Computed values

compound; case; functional; remark; result
Cu-on-W substitution at the tetragonal-WSi₂(110)/3C-SiC(111) coincidence interface, Si-terminated on the SiC side; one solute atom per 0.71 nm², with SiC strained -1.7% and -2.5% to fit a 4:9 surface-cell match at 0.2° rotation; GGA-PBEsol; "the same calculation in r2SCAN missed its lab check; an idealized interface, with no sites tried inside the SiC"; effect of solute on work of separation, per solute atom, Rice-Wang (positive = cohesion-enhancing, negative = embrittling), WSi₂-side fracture surface carrying the solute -1.27 eV
ZrO₂:(Ge,Sn) in the polar Pca2₁ phase, on 3.12% and 3.12% of cation sites respectively; mechanically free, single Zr₃₀GeSnO₆₄ SQS, monodomain, long axis as 1, polarization as 3, sign of P taken from the fluorite reference; GGA-PBEsol; not checked against measurements; "elastic constant C11 314 GPa; elastic constant C22 362 GPa; elastic constant C33 360 GPa; elastic constant C23 122 GPa; elastic constant C13 94 GPa; elastic constant C12 122 GPa"
gas-phase dissociative ionization e⁻ + P(NHMe)3 → P(NHMe)2⁺ + NHMe + 2 e⁻; -; CCSD(T)//ωB97X-D3(BJ); not checked against measurements; thermodynamic threshold (T = 0 K) 8.83 eV
non-crystalline Ga-Zn oxide of metal composition Ga:Zn = 5:1; "O atom (bonded to 2 Ga and 1 Zn; 3.93 Å from the defect) at interstitial H (charge -1; as a hydroxyl; nearest metals Ga at 2.5 Å, Ga at 2.8 Å, Ga at 2.8 Å, Ga at 2.8 Å and Zn at 3.2 Å)"; LAK on r2SCAN geometries; "such values missed their lab check; a learned potential made the glass; metals trap two of the electrons"; nuclear quadrupole coupling constant C_Q of ¹⁷O 5.95 MHz